PET-OMat-S (machine-learned potential) predicts that Co2SbO6 [P-31m] has a frequency of the lowest Γ-point optical mode (negative values denote imaginary frequencies) of 180.5 cm-1.

PBEsol predicts that SrMg2Sb2O8 [P-3] (remark: doubtful: two programs disagree under PBEsol) has a frequency of the lowest Γ-point optical mode (negative values denote imaginary frequencies) of 28.36 cm-1.

HISS gives SrAuP [I-4m2] a frequency of the lowest Γ-point optical mode (negative values denote imaginary frequencies) of 57.42 cm-1.

PBEsol predicts that Ag8In3Sn [R3m] has a frequency of the lowest Γ-point optical mode (negative values denote imaginary frequencies) of -49.77 cm-1.

rigid-ion Morse (force field) predicts that Ba4CaO5 [I4/m] has a frequency of the lowest Γ-point optical mode (negative values denote imaginary frequencies) of -83.34 cm-1.

r²SCAN predicts that hcp Ni (-3% equibiaxial strain in (10-10), other strain components zero) has a frequency of the lowest Γ-point optical mode (negative values denote imaginary frequencies) of 113.9 cm-1.

PET-OMat-S+D3(BJ) (machine-learned potential) predicts that C3H20N4O10 [Fmm2] has a frequency of the lowest Γ-point optical mode (negative values denote imaginary frequencies) of 43.12 cm-1.

PET-OMAD-S (machine-learned potential) predicts that BaAu2HfS4 [I222] has a frequency of the lowest Γ-point optical mode (negative values denote imaginary frequencies) of 37.37 cm-1.

EAM (force field) gives Pd3Ni7 [C2/m] a frequency of the lowest Γ-point optical mode (negative values denote imaginary frequencies) of 79.39 cm-1.

r²SCAN predicts that V5CuOs4 [P4/mmm] has a frequency of the lowest Γ-point optical mode (negative values denote imaginary frequencies) of 55.20 cm-1.

SevenNet-0 (machine-learned potential) predicts that BaRu2SnO6 [P4/mmm] has a frequency of the lowest Γ-point optical mode (negative values denote imaginary frequencies) of -159.7 cm-1.

r²SCAN predicts that FeAl6Ge2 [P-62m] has a frequency of the lowest Γ-point optical mode (negative values denote imaginary frequencies) of 87.74 cm-1.

optB88-vdW gives COTe [R3m] (at 2 GPa) a frequency of the lowest Γ-point optical mode (negative values denote imaginary frequencies) of 122.2 cm-1.

PET-OMAD-S (machine-learned potential) gives Li2TlGaSe2Te2 [P1] a frequency of the lowest Γ-point optical mode (negative values denote imaginary frequencies) of 29.14 cm-1.

SevenNet-l3i5 (machine-learned potential) predicts that Mg6Rh4ZnCdSi4 [Cm] has a frequency of the lowest Γ-point optical mode (negative values denote imaginary frequencies) of 61.15 cm-1.

r²SCAN+D3(BJ) gives C3H5N3O8 [Cmc21] (8 GPa) a frequency of the lowest Γ-point optical mode (negative values denote imaginary frequencies) of 41.50 cm-1.